Simulation summary

When Sr4HfZr3O12 (P-1) is calculated with DFT-r2SCAN, the C45 is 0.0 GPa, the C46 is 0.1 GPa and the C56 is 0.2 GPa.
When Y3Mg3CuZnGa (P-6, #174) is calculated with DFT-r2SCAN, the C11 is 100 GPa, the C12 is 32.8 GPa, the C13 is 52.6 GPa, the C33 is 85.9 GPa and the C44 is 56.3 GPa.
We ran DFT-r2SCAN on Na3BiO4 (P2/c) and found that its C44 is 48.2 GPa, its C55 is 47.3 GPa, its C66 is 37.7 GPa, its C15 is 8.8 GPa, its C25 is -9.1 GPa and its C35 is -3.3 GPa.
We ran DFT-r2SCAN on Ti4Ru3Al (Pmmm) and found that its C44 is 50.0 GPa, its C55 is 104 GPa and its C66 is 105 GPa.
We ran DFT-r2SCAN on Pt2Cu3Zn3 (Pmmm, #47) and found that its C11 is 222 GPa, its C12 is 143 GPa, its C13 is 150 GPa, its C22 is 218 GPa, its C23 is 149 GPa and its C33 is 222 GPa.
When Li6Sr3Ta2O11 (Pmma, #51) is calculated with DFT-r2SCAN, the C11 is 195 GPa, the C12 is 52.9 GPa, the C13 is 58.9 GPa, the C22 is 196 GPa, the C23 is 61.3 GPa and the C33 is 183 GPa.
We ran r2SCAN+rVV10 on CaBr2·6H2O (P321) and found that its C11 is 46.4 GPa, its C12 is 28.0 GPa, its C13 is 12.9 GPa, its C33 is 38.4 GPa, its C44 is 12.4 GPa and its C14 is 0.4 GPa.
We ran DFT-r2SCAN on TiTaCo2 (P4/mmm, #123) and found that its C11 is 297 GPa, its C12 is 123 GPa, its C13 is 141 GPa, its C33 is 292 GPa, its C44 is 89.0 GPa and its C66 is 83.7 GPa.
When TaCoZn (Cmcm, #63) is calculated with DFT-r2SCAN, the C44 is 69.8 GPa, the C55 is 137 GPa and the C66 is 106 GPa.
We ran DFT-r2SCAN on Y6PdSe2S3 (C2/m, #12) and found that its C11 is 175 GPa, its C12 is 33.9 GPa, its C13 is 38.3 GPa, its C22 is 144 GPa, its C23 is 81.3 GPa and its C33 is 134 GPa.
When ScTi3S6 (P-1, #2) is calculated with DFT-r2SCAN, the C44 is 45.3 GPa, the C55 is 44.0 GPa, the C66 is 54.1 GPa, the C14 is 4.0 GPa, the C15 is 2.0 GPa and the C16 is 0.0 GPa.
When Sc5NiPd4 (P4/mmm, #123) is calculated with DFT-r2SCAN, the C11 is 174 GPa, the C12 is 89.9 GPa, the C13 is 95.7 GPa, the C33 is 171 GPa, the C44 is 44.5 GPa and the C66 is 45.1 GPa.
When HfRhIrCu (Pmmm, #47) is calculated with DFT-r2SCAN, the C11 is 312 GPa, the C12 is 179 GPa, the C13 is 206 GPa, the C22 is 319 GPa, the C23 is 158 GPa and the C33 is 324 GPa.
When Hf2Bi (C2/m, #12) is calculated with DFT-r2SCAN, the C44 is 71.1 GPa, the C55 is 52.8 GPa, the C66 is 70.7 GPa, the C15 is -4.8 GPa, the C25 is -6.0 GPa and the C35 is 26.4 GPa.
When ordered Ba2.5Sr0.5Bi2 (C2/m, #12) is calculated with r2SCAN+rVV10, the C46 is 0.2 GPa.
When YMg2Al (P4/mmm, #123) is calculated with DFT-r2SCAN, the C11 is 76.2 GPa, the C12 is 62.5 GPa, the C13 is 26.6 GPa, the C33 is 96.2 GPa, the C44 is 49.4 GPa and the C66 is 61.2 GPa.
When CaCrSi2O6 (C2/c, #15) is calculated with r2SCAN+U (remark: elastically unstable), the C46 is 20.1 GPa.
We ran DFT-r2SCAN on Na2Cr2TiS6 (C2/m) and found that its C46 is 8.8 GPa.
When Sr2Ir4SnSb3 (P-4m2) is calculated with DFT-r2SCAN, the C11 is 171 GPa, the C12 is 78.9 GPa, the C13 is 107 GPa, the C33 is 192 GPa, the C44 is 48.1 GPa and the C66 is 33.7 GPa.
We ran r2SCAN+U+rVV10 on FeTeBr7 (P1, #1) and found that its C44 is 6.6 GPa, its C55 is 6.7 GPa, its C66 is 7.9 GPa, its C14 is 0.3 GPa, its C15 is -0.8 GPa and its C16 is 1.0 GPa.
We ran r2SCAN+U on MnAlW2O8 (Pc, #7) and found that its C44 is 77.0 GPa, its C55 is 107 GPa, its C66 is 92.9 GPa, its C15 is -11.9 GPa, its C25 is -7.4 GPa and its C35 is -20.6 GPa.
We ran r2SCAN+rVV10 on C9H10EuN3O9 (P-1) and found that its C45 is 3.0 GPa, its C46 is -0.8 GPa and its C56 is -0.4 GPa.
When CaNi2As2 (I4/mmm, #139) is calculated with DFT-r2SCAN, the C11 is 186 GPa, the C12 is 33.1 GPa, the C13 is 64.9 GPa, the C33 is 145 GPa, the C44 is 48.1 GPa and the C66 is 26.2 GPa.
When C3H4ON2S (P-1, #2) is calculated with r2SCAN+rVV10, the C11 is 22.2 GPa, the C12 is 8.1 GPa, the C13 is 17.6 GPa, the C22 is 34.5 GPa, the C23 is 17.5 GPa and the C33 is 36.2 GPa.